Crystal & Symmetry & Case & Functional & Remark & Result \\
\hline
α-cristobalite SiO$_{2}$(101) slab bearing 4.9 single silanols (≡Si-OH) per square nanometer of surface & - & band of the C-H stretch of CH3 bonded to N (one mode per cell) at the reacting site after the step Hf-O-H* + SiH(NMe2)3 → Hf-O-SiH(NMe2)2* + HNMe2 (earlier: HfCl4 binds at O-H and loses Cl as HCl, then H2O replaces the grafted group's Cl with OH, releasing HCl (three times)), supercell cross-section 1.6 nm² & r²SCAN+rVV10 & not checked against measurements; the product may have lower forms & out-of-plane IR intensity per cell 1.0 km/mol \\
gas-phase addition of HI to Nb((CH$_{3}$)$_{3}$CN)(N(CH$_{3}$)$_{2}$)3 giving Nb((CH$_{3}$)$_{3}$CNH)(N(CH$_{3}$)$_{2}$)3I & - & - & PBE0-D3(BJ)//ωB97X-D3(BJ) & not checked against measurements & ΔH$_{r}$(T = 298 K) -131.5 kJ/mol \\
single Zn atom on suspended single-layer 1T-TiS$_{2}$ with one V_S in the top face & - & deposited from above, final relaxed position & r²SCAN+rVV10 & this method missed its lab check & z coordinate relative to the sheet's mid-plane 1.70 Å \\
AlN & - & nearest-neighbor Zr$_{\mathrm{Al}}$–Sc$_{\mathrm{Al}}$ pair, global-minimum configuration found for each charge state & r2SCAN & not checked against measurements & minimum principal component of the elastic dipole tensor for q = 0 (positive = expansive) 19.9 eV; second-largest principal component of the elastic dipole tensor for charge state 0 (positive if the defect expands the lattice) 22.5 eV; maximum eigenvalue of the elastic dipole tensor P$_{ij}$ for q = 0 (positive = expansive) 26.3 eV \\
gaseous Ge(CH2tBu)Cl3 & - & name: trichloro(neopentyl)germane & binary-encounter-Bethe (BEB) theory on Hartree-Fock orbitals with an ωB97M-V threshold & this method missed its lab check & peak total electron-impact ionisation cross-section 24.1 Å² \\
low-density a-InGaZnO$_{4}$ (ρ = 5.53 g/cm³) & - & O atom (bonded to 1 In, 1 Ga and 1 Zn; 1.65 Å from the defect) at two interstitial H from a split H2 (charge 0; as one H on metal and a hydroxyl; the metals nearest to either H are Zn at 1.7 Å, Zn at 1.7 Å, Zn at 2.3 Å, Ga at 2.4 Å and Ga at 2.6 Å) & LAK on r²SCAN geometries & such values missed their lab check; a learned potential made the glass & ¹⁷O quadrupole coupling C_Q (eQV_zz/h) 4.64 MHz \\
Ge-substituted BAs (F-43m, As-site dopant fraction 3.12%, dopant concentration 1.1×10²¹ cm⁻³) & - & without spin-orbit coupling, periodic arrangement of neutral dopant atoms, undoped bulk r2SCAN cell dimensions & r2SCAN & not checked against measurements & valence-band shift ΔE$_{v}$ relative to the undoped crystal, aligned at the host cores 0.143 eV; valence-band-edge spectral weight after doping 97 %; Ge-projected weight of the valence-band edge 4.1 %; ΔE$_{C}$ on doping (host-core aligned) 0.076 eV; remaining spectral weight at the bottom of the conduction band 99 %; Ge contribution to the conduction band minimum 1.0 % \\
α-AlF3(01-12) at its fivefold site & - & ligand transfer F* + CCl4 → Cl* + CFCl3, which hands Cl to a top Al atom (originally bonded to 5 F), 1.92 nm² cell & HSE06-D3(BJ)//r²SCAN+rVV10 & r2SCAN+rVV10 missed its lab check on barriers; the saddle may be that of another motion & barrier height measured from the adsorbed state 0.63 eV; transition state energy with respect to the separated reactants 0.07 eV; backward barrier from an intermediate 0.21 eV \\
Sr-doped m-ZrO$_{2}$ (space group P21/c), 3.12 cat.% Sr, with 1.56% compensating and 1.56% uncompensated vacancies on the O sites & - & 0 GPa, Zr$_{31}$SrO$_{62}$ quasirandom supercell, single configuration & PBEsol & not checked against measurements & computed E$_{g}$ (counting any defect levels) 0.87 eV \\
amorphous In-Ga-Zn-O (In:Ga:Zn = 1:3:2) & - & O atom (bonded to 1 In, 1 Ga and 2 Zn; 3.50 Å from the defect) at an O vacancy with one H 3.9 Å away (charge -1; as H on metal; the missing O was bonded to 1 Ga and 3 Zn; the metals nearest to the vacant site are Ga at 1.6 Å, Zn at 1.6 Å, Ga at 2.0 Å, Ga at 3.2 Å and Ga at 3.3 Å) & r2SCAN & such values missed their lab check; a learned potential made the glass; it may ionize in a larger cell; metals trap two of the electrons, and in HSE06 such forms are almost never as stable as charge +1 & ¹⁷O quadrupole coupling C_Q (eQV_zz/h) -1.34 MHz; η$_{Q}$ 0.85 \\
an O vacancy with 2 N in place of 2 O beside it near the interface of amorphous SiO2 on amorphous InGaZnO4 (model 2) & - & 6.6 Å into the amorphous InGaZnO4 from interface 1 & HISS & one site in one model; a metastable level in HSE06; the glass itself may hold the carrier; involves a charge at which two N have bonded as N2 or its anion; includes a wider rearrangement of the stack; an unsure charge correction; the same calculation in HSE06 missed its lab check & (+5/+4) charge transition level above the VBM of amorphous InGaZnO$_{4}$ 2.80 eV; (+4/+3) charge transition level above the VBM of amorphous InGaZnO$_{4}$ 3.02 eV \\
TiSi2 & Cmcm & interstitial Os & r2SCAN & - & Os Bader charge -3.51 e; magnetic moment on the Os atom 0 μ_B; relaxation volume 27.9 Å³; closest Os-Si contact 2.22 Å; closest Os-Ti contact 2.78 Å \\
polar orthorhombic ZrO$_{2}$ with Sn substituting for 6.25% of the cations & - & (111)-oriented film, ε = -2% (biaxial), one Zr$_{30}$Sn$_{2}$O$_{64}$ special quasirandom structure, monodomain, x1 along the long cell axis, x3 along P referenced to fluorite & PBEsol & not checked against measurements & second-order elastic constant C44 85 GPa; second-order elastic constant C55 91 GPa; second-order elastic constant C66 128 GPa \\
wurtzite ZnO(10$\bar{1}$0), hydroxylated with 3.0 nm⁻² terminal OH, 3.0 nm⁻² bridging OH and 3.0 nm⁻² H$_{2}$O & - & reaction O-H* + GaMe3 → O-GaMe2* + CH4 (first ligand exchange), periodic surface cell, 1.34 nm² & r²SCAN+rVV10 & - & ΔE$_{ZPE}$ of the intrinsic activation barrier (adsorbed state → TS) -0.10 eV; ΔZPE of the transition state relative to the separated reactants -0.04 eV; change in the pre-reaction adsorption energy on including ZPE 0.06 eV; ΔZPE of reaction (separated reactants → separated products) 0.01 eV \\
O dangling bond singly back-bonded to Si near the interface of SiO$_{2}$ on an Si(110) substrate & - & 5.7 Å into the amorphous SiO2 from interface 1, total charge 0, reaction: O-H + H′2 → O-H′ + HH′ & RPBE + transition-state theory with a kT/h prefactor & one path at one site in one model; the same calculation in HSE06 missed its lab check & decadic logarithm of the forward rate constant in 1/s, corrected for zero-point energy, at 125 °C -20.2; decadic logarithm of the forward rate constant in 1/s, corrected for zero-point energy, at 400 °C -6.4; log10(k$_{rev}$/s⁻¹) with zero-point energy correction at 125 °C -20.2; log10(k$_{rev}$/s⁻¹) with zero-point energy correction at 400 °C -6.4 \\
complex formed by Ta(CH$_{3}$)$_{3}$Cl$_{2}$ and SiH$_{3}$N(CH$_{3}$)$_{2}$ in the gas phase before they exchange ligands to produce Ta(N(CH$_{3}$)$_{2}$)(CH$_{3}$)$_{3}$Cl and SiH$_{3}$Cl & - & multiplicity = 1 & r²SCAN-D4//ωB97X-D3(BJ) & not checked against measurements & relative enthalpy at 298 K (vs. separated reactants) -8.1 kJ/mol \\
4H-SiC & - & Ta$_{\mathrm{C}}$, 4H polytype, C k site, charge state +3, off-site Ta resembling an interstitial-vacancy pair, free-carrier scattering neglected, directionally averaged & PBEsol (partly with r²SCAN force constants) + T-matrix and Boltzmann transport & the same calculation in r2SCAN missed its lab check on dopants that give free carriers; the defect's scattering is probably a little low; from a small supercell, whose images affect the defect strongly & phonon thermal conductivity at 300 K and a defect density of 1 × 10¹⁷ cm⁻³ 415 W/(m K); k$_{L}$ (300 K, defect conc. 1e18 cm⁻³) 361 W/(m K); phonon contribution to the thermal conductivity at 300 K with 1 × 10¹⁹ defects per cm³ 228 W/(m K); κ$_{ph}$ (T = 300 K, N$_{def}$ = 1 × 10²⁰ cm⁻³) 87.3 W/(m K) \\
Si & - & nearest-neighbor Cr$_{\mathrm{i}}$–Zn$_{\mathrm{Si}}$ pair, global-minimum configuration found for each charge state & DD-r²SCAN & - & trap level E$_{t}$ − E$_{v}$ (0/+) 0.42 eV; pressure coefficient of the (+1/0) transition level relative to the valence band maximum 0 meV/GPa; d[E$_{C}$ − ε(+1/0)]/dP -17 meV/GPa \\
loss of H from Ir(acac)(CO)$_{2}$* to give Ir(CH$_{3}$C(O)CC(CH$_{3}$)O)(CO)$_{2}$* and H* on Ir(211) precovered by O at 7.7 per nm² & - & 1.82 nm² cell, acac: acetylacetonate & harmonic transition-state theory on optB88-vdW//rev-vdW-DF2 & the same calculation in rev-vdW-DF2 missed its lab check on clean surfaces' barriers; may be too fast, as any rise to the separated fragments isn't counted & decadic logarithm of the reactive sticking coefficient at 300 °C in the absence of blocking by the layer -4.5 \\
β-Si$_{3}$N$_{4}$ & P6$_{3}$/m, #176 & Re$_{\mathrm{Si}}$, charge 0, spin 1/2, about Cs symmetry, nucleus: Si with 4 N at 1.72 to 1.74 Å, 3.31 Å from the atom with the most spin, mean of 2 alike & HSE06 & the isotropic part lacks core polarization & Fermi-contact hyperfine coupling a for silicon-29 -29.8 MHz; anisotropic ²⁹Si hyperfine constant b (A∥ = a + 2b) -1.91 MHz \\
amorphous Ga2O3 & - & O atom (bonded to 3 Ga at 1.79 to 1.99 Å) (the lower in coupling of 2 such), defect-free, quenched sample 6 & r²SCAN with semicore states & such values missed their lab check; a learned potential made the glass & ¹⁷O quadrupole coupling C_Q (eQV_zz/h) 4.89 MHz \\
H-covered Ge(001)-2×1 & - & reaction GaCl3(g) + H* → GaCl2* + HCl(g) (exchange with a surface group; the two bonds swap partners) at a surface Sn atom next to Ge, 2.56 nm² cell & r²SCAN+rVV10 & not checked against measurements & adsorption energy before reaction, E(adsorbed) − E(separated) -0.93 eV; energy of the separated products relative to the separated reactants -0.07 eV; product-complex energy relative to the separated reactants (products adsorbed, not yet desorbed) -0.41 eV; E$_{des}$ (product) 0.34 eV \\
protonolysis reaction GeCl$_{4}$(g) + HN(CH$_{3}$)$_{2}$(g) → GeCl$_{3}$N(CH$_{3}$)$_{2}$(g) + HCl(g) & - & - & PBE0-D3(BJ)//ωB97X-D3(BJ) & - & ΔH$_{r}$(T = 298 K) 31.1 kJ/mol \\
Al(C$_{2}$H$_{5}$)$_{2}$(pentane-2,4-dionate) adsorbed on Al-terminated Ni$_{2}$Al$_{3}$(10$\bar{1}$1) & - & acac: acetylacetonate & detailed balance with unit sticking on optB88-vdW//rev-vdW-DF2 & the same calculation in rev-vdW-DF2 missed its lab check on binding energies & base-10 logarithm of the desorption rate constant in s⁻¹ at 200 °C -10.6; base-10 logarithm of the desorption rate constant in s⁻¹ at 300 °C -5.3; base-10 logarithm of the desorption rate constant in s⁻¹ at 400 °C -1.5 \\